Simulation summary

| Crystal | Symmetry | System | Functional | Net spin moment of the cell [μB] | Largest spin moment on one atom [μB] |
|---|---|---|---|---|---|
| scandium aluminate perovskite | Pnma | scandium-site strontium, 1 in 8 | r²SCAN+rVV10 | 1 | 0.156 |
| Ca5MgS6 | C2/m | In substituting for Ca (site 1 of 3), 20% In | mBJ | 1 | 0.417 |
| Bi4 O11 V2 | P-1 | bismuth-site germanium (site 1 of 2), 1 in 8 | r²SCAN+D3(BJ)-ATM | 1 | 0.705 |
| Cu3 S3 Ta1 Te1 | R3m | neutral tantalum interstitial, 32-atom cell | r²SCAN+D3(BJ)-ATM | 1 | 0.361 |